Simulation summary

the gas-phase dissociative electron attachment e⁻ + Ga(Me-amd) → Ga + Me-amd⁻, Me-amd: N,N'-dimethylacetamidinato | PBE0-D3(BJ)//ωB97X-D3(BJ) (remark: not checked against measurements) | thermochemical reaction threshold ΔE(0 K) 1.99 eV
Si-doped InAs (F-43m, 6.6×10²⁰ cm⁻³, 3.7% of As sites substituted), periodic array of neutral dopants, at the undoped r2SCAN+rVV10 lattice, no spin-orbit coupling | HSE06 on r2SCAN geometries (remark: not checked against measurements) | band velocity at the Fermi surface normalized to the undoped band's (corrected for the dopant array's band folding) 1.01 | retained spectral weight (unfolded band, Fermi surface) 89 % | relative Si weight in the band's Fermi-surface states 6.1 % | projected weight of the undoped band on the atom to be replaced, at the Fermi surface 2.7 %
TiSi (Pnma), (111) surface, outer planes as cut: Si/Ti/Si/Si at depths of 0.0/0.1/0.8/1.1 Å, axes: 6.5 × 3.6 × 5.0 Å | RPBE//rev-vdW-DF2 (remark: not checked against measurements) | vacuum work function 4.16 eV
Ti at the Σ7 (0001) twist grain boundary in hcp Ru, one solute atom per 1.33 nm² | r²SCAN (remark: only its sign was checked against measurements) | Rice-Wang change in cleavage work per impurity atom (negative when embrittling), impurity at its minimum-energy site on either cleaved surface -0.13 eV | solute-induced change in work of separation, with the solute at its most stable site on either fracture surface -0.02 J/m²
In(acac)3 adsorbed on amorphous InGaZnO4 with 6.9 OH per nm², coverage 0.43 per nm², intact | RPBE-D3//r2SCAN+rVV10 (remark: not checked against measurements; partly dissociated, with a bond stretched by over 18%; one small patch, and a learned potential made the glass; the surface is metastable, as it has a lower form; a bond of the surface opens) | adsorption energy, negative when adsorption is favourable -1.76 eV
Ge (Fd-3m) with Sb on 0.463% of the Ge sites (2.0×10²⁰ cm⁻³), periodic array of neutral dopants, at the undoped r2SCAN lattice, no spin-orbit coupling, conduction band edge taken at L | r²SCAN (remark: not checked against measurements; the sampled k-points may miss some valleys) | height of the Fermi level above the conduction band bottom in the undoped crystal with the same free-electron density and a uniform neutralising background 0.211 eV
gas-phase reaction ZrCl4(NHMe2) → ZrCl4 + HNMe2 | ωB97M-V//PBE0-D3(BJ) (remark: not checked against measurements) | bond dissociation enthalpy (BDE) at 298 K 107.5 kJ/mol | Gibbs free energy change of the reaction at 298 K and 1 bar 60 kJ/mol | Gibbs free energy change of the reaction at 500 K and 1 bar 27 kJ/mol | Gibbs free energy change of the reaction at 700 K and 1 bar -6 kJ/mol
Ti(C2H4)I3 adsorbed on Al-terminated γ-TiAl(110) | rev-vdW-DF2 (remark: some starts fell apart, so it may be short-lived) | closest Ti(ads)–Al(surf) contact 2.70 angstrom | shortest titanium-titanium bond from adsorbate to surface 2.77 angstrom | closest C(ads)–Al(surf) contact 2.05 angstrom | closest I(ads)–Al(surf) contact 2.71 angstrom | titanium–carbon bond length in the adsorbate 2.39 angstrom | C–C bond distance in the adsorbate 1.53 angstrom
a-SiC:H with 42 at.% H (modeled as Si40C44H60), reaction Si-H + NH3 → Si-NH2 + H2 of one molecule with one Si-H bond, at one 1.5 Å bond picked for a low product, with the attacked Si bonded to 1 H and 3 C, and the leaving H to 1 Si, with the molecule beside it, before it reacts | r2SCAN+rVV10 (remark: the glass is a bond-switching model; other bonds change too) | net atomic charge on the attacked Si (Bader) 2.71 e | net Bader charge on the departing H -0.67 e | QTAIM charge of the molecule's N atom -1.33 e | transferred-H Bader charge 0.43 e
zinc-blende BP (F-43m), interstitial Al | r2SCAN with HSE06 band edges (remark: a lower state may be missing; an unsure finite-size correction) | zero-phonon line (ZPL) for electron capture at q = +3 1.20 eV | structural relaxation energy after a defect of charge +3 captures an electron 0.05 eV | 300 K emission peak width (FWHM) for capture of a CBM electron by the +3 charge state 0.12 eV
diamond cubic Si (No. 227), H(i)-Al(Si) complex, charge 0, Cs symmetry | PBEsol at r2SCAN's lattice | H–Si bond length at the defect (64-site supercell, single k-point) 1.569 angstrom | Al–H bond length at the defect (64-site supercell, single k-point) 1.715 angstrom
cobalt silicide (CoSi2) (No. 225), point defect Co(Si) | r2SCAN + dilute-defect thermodynamics with r2SCAN vibrations (remark: not checked against measurements; the vibrations may not be converged with the k-points) | log10 of the equilibrium defect concentration per lattice site at 400 °C in the stoichiometric crystal -17.2 | base-10 logarithm of the equilibrium number of defects per lattice site at 400 °C in off-stoichiometric material with 0.2 at.% excess cobalt -11.3 | base-10 logarithm of the equilibrium number of defects per lattice site at 400 °C in off-stoichiometric material with 0.2 at.% excess silicon -21.3